Computed values

one platinum atom on an unsupported hexagonal BN monolayer with a 21.8° tilt boundary of five- and seven-membered rings, with N-N bonds, where it lands from below by r2SCAN+rVV10 -> Bader charge of Pt 0.48 e, Pt magnetic moment (Hirshfeld) 0.00 μB, total spin magnetic moment 0 μB, shortest Pt–N distance d_min 1.90 Å
bare a-InGaZnO4, Pt atom (bonded to 8 C) of intact adsorbed Pt(MeCp)Me3, coverage 0.86 per nm² by r2SCAN on r2SCAN+rVV10 geometries (remark: one small patch, and a learned potential made the glass) -> ground-state QTAIM charge of Pt 0.48 e, final-state Bader charge of Pt, including the core-hole charge 0.46 e, core-hole-induced increase in the adsorbate's Bader electron count (overestimates CT) 0.15
tetragonal MoSi2 in I4/mmm, molybdenum-site platinum by r2SCAN meta-GGA -> Bader charge on Pt -1.20 e, Pt magnetic moment 0.0 μB, V_rel 1.8 Å3, closest Pt-Si contact 2.65 Å, closest Pt-Mo contact 3.21 Å
Pt on Ta's site in amorphous Ta36Si14N50, mean over sites by r2SCAN meta-GGA (remark: a learned potential made the glass) -> Bader charge of Pt -0.06 e, volume enclosed by the zero-flux surfaces around Pt 17.4 Å3, atomic magnetic moment of Pt 0.0 μB, NN distance around Pt 2.06 Å
cubic NTi in Fm-3m, titanium-site platinum by r2SCAN meta-GGA -> Bader charge on Pt 0.15 e, Pt magnetic moment 0.0 μB, V_rel 6.8 Å3, closest Pt-N contact 1.93 Å
cubic CTi in Fm-3m, carbon-site platinum by r2SCAN meta-GGA -> Bader charge on Pt -1.13 e, Pt magnetic moment 0.0 μB, V_rel 16.7 Å3, closest Pt-Ti contact 2.40 Å, closest Pt-C contact 3.07 Å
cubic Ru in Fm-3m, Pt replacing Ru at the coherent twin interface with (111) twin plane by r2SCAN meta-GGA -> Bader charge of Pt at the site nearest the fault plane -0.56 e, nearest-neighbor distance of Pt on the site nearest the fault plane 2.687 Å, Bader charge of Pt far from the fault -0.57 e, dNN(Pt) far from the fault 2.708 Å, defect relaxation volume away from the fault, in the bulk-like region 1.6 Å3
cubic NZr in Fm-3m, platinum on a zirconium site at a coherent twin boundary on (111) passing through the cation plane by r2SCAN meta-GGA -> Bader charge of Pt at the site nearest the fault plane -0.23 e, nearest-neighbor distance of Pt on the site nearest the fault plane 2.194 Å, Bader charge of Pt far from the fault -0.15 e, dNN(Pt) far from the fault 2.066 Å, defect relaxation volume away from the fault, in the bulk-like region 5.2 Å3
cubic Ge in Fd-3m, interstitial Pt atom at an intrinsic stacking fault (ISF) on (111), charge 0 by r2SCAN (VASP) -> Bader charge of Pt at the lowest-energy site in the fault -0.7 e, minimum Pt–Ge separation for the most stable site within the fault 2.492 Å, Bader charge of Pt far from the fault -0.7 e, shortest Pt–Ge bond length far from the fault 2.496 Å, defect relaxation volume away from the fault, in the bulk-like region 17.3 Å3
single Pt atom on unsupported 1H-phase WSe2 monolayer with one W atom removed, where it lands from below by r2SCAN+rVV10 -> Bader charge of Pt -0.06 e, Pt magnetic moment (Hirshfeld) 0.00 μB, total spin magnetic moment 0 μB, shortest Pt–Se distance d_min 2.44 Å, shortest Pt–W distance d_min 2.84 Å
single Pt atom on freestanding 1T-SnS2 monolayer with two S vacancies at nearest sites on opposite faces, where it lands by r2SCAN+rVV10 -> Bader charge of Pt -0.43 e, Pt magnetic moment (Hirshfeld) 0.00 μB, total spin magnetic moment 0 μB, shortest Pt–S distance d_min 2.43 Å, shortest Pt–Sn distance d_min 2.52 Å
clean Pt(111), surface Pt atom (bonded to 9 Pt; level with the surface's top heavy atom; one of 16 alike) by r2SCAN on r2SCAN+rVV10 geometries -> ground-state QTAIM charge of Pt -0.05 e, final-state Bader charge of Pt, including the core-hole charge -0.01 e